crystal & symmetry & case & functional & remark & net magnetization [μ_B/atom] \\
\hline
intermetallic Co$_{2}$Pd$_{2}$Ni$_{3}$ & Imm2 & (100) face, 5.1 Å thick film & PBEsol & - & 0.95 \\
UFeAs2 & P4/nmm & (100) surface, 3.9 Å film & PBEsol & doubtful & 0.14 \\
intermetallic Ni$_{5}$Sn & Cmmm & - & PBEsol & doubtful & 0.00 \\
intermetallic Mg$_{4}$Sc$_{5}$Ni & P4/mmm & (101) face, 12.6 Å thick film & r2SCAN+rVV10 & doubtful & 0.21 \\
Fe12ZnInGe2 & I4/mmm & - & PBEsol & - & 1.72 \\
intermetallic Ti$_{4}$CrPd$_{3}$ & P4/mmm & (110) face, 10.3 Å thick film & PBEsol & - & 0.16 \\
intermetallic Fe$_{3}$Co$_{4}$ & - & (001) film, ~10 Å thick ({100} of the parent cubic lattice) & HSE06 & - & 2.29 \\
intermetallic Ir$_{6}$CoGa$_{5}$ & Immm & (001) face, 19.1 Å thick film & r²SCAN & - & 0.24 \\
MnFe3 & P4/mmm & - & WC & - & 1.77 \\
YCo$_{2}$P$_{2}$ (yttrium cobalt phosphide) & P4/nmm & - & r²SCAN & - & 0.15 \\
NbFeS$_{5}$ (niobium iron sulfide) & P2$_{1}$/m & - & r2SCAN+rVV10 & - & 0.22 \\
CoPt3 & Pm-3m & (111) surface, 8.8 Å film & optB86b-vdW & - & 0.70 \\
intermetallic Fe$_{2}$Co$_{2}$Al & R$\bar{3}$m & - & r²SCAN & - & 1.64 \\
SrFe$_{2}$ZrO$_{6}$ (strontium iron zirconium oxide) & Pmn2$_{1}$ & (110) face, 8.8 Å thick film & r²SCAN & not the ground state; doubtful: the result may owe much to the strain of another method's geometry & 0.90 \\
vanadium(IV) telluride (VTe$_{2}$) & R3m & sheet, 4-layer & vdW-DF2 & - & 0.31 \\
intermetallic Fe$_{7}$Co & P4/mmm & - & vdW-DF2 & - & 2.29 \\
Al6GaInFe8 & Fmmm & - & MS1 & doubtful: the cells may be in different spin or electronic states, so their differences needn't come from the stated change & 0.35 \\
Ti5NbCo4 & P4/mmm & (110) surface, 8.3 Å film & r²SCAN & doubtful & 0.11 \\
Zr2TiGa2 & P4/mbm & (100) surface, 10.5 Å film & r2SCAN+D3(BJ)-ATM & - & 0.48 \\
CoCu & R-3m & (10-11) surface, 6.4 Å film & r²SCAN & - & 0.91 \\
intermetallic Pt$_{2}$PdNi$_{3}$ & P3m1 & (11$\bar{2}$0) face, 5.3 Å thick film & WC & - & 0.57 \\
intermetallic CrFe$_{2}$Pd$_{8}$ & C2/m & (100) face, 13.2 Å thick film & HISS & not the ground state; doubtful: the run may have ended in a false, metastable or unconverged electronic or spin state & 1.09 \\
Rb$_{3}$CrH$_{6}$ (rubidium chromium hydride) & Fm$\bar{3}$m & - & PBEsol & - & 0.30 \\
Fe3Pt4In & Pmmm & - & r²SCAN & - & 1.32 \\
ErSeO3Cl & Pnma & (010) surface, 3.5 Å film & TASK & - & 0.50 \\
Mg2FeGa3 & Cmcm & (110) surface, 9.0 Å film & optPBE-vdW & - & 0.27 \\
Heusler TaCo$_{2}$Al & - & (110) face, 4.2 Å thick film & PBEsol+SOC & - & 0.00 \\
LaFeSi2 & Cmcm & (100) surface, 10.3 Å film & r2SCAN+rVV10 & - & 0.62 \\
Sr$_{2}$LaFe$_{3}$O$_{9}$ (strontium lanthanum iron oxide) & P$\bar{3}$m1 & - & vdW-DF-C09 & - & 0.66 \\
intermetallic CrMn$_{2}$Co & P4/mmm & (110) face, 6.0 Å thick film & PBEsol & doubtful & 1.16 \\
intermetallic CrRu$_{2}$ & P6$_{3}$/mmc & (10$\bar{1}$0) face, 14.2 Å thick film & PBEsol & - & 0.14 \\
plutonium bismuthide (PuBi) & Fm$\bar{3}$m & (110) face, 8.9 Å thick film & PBEsol & not the ground state & 2.59 \\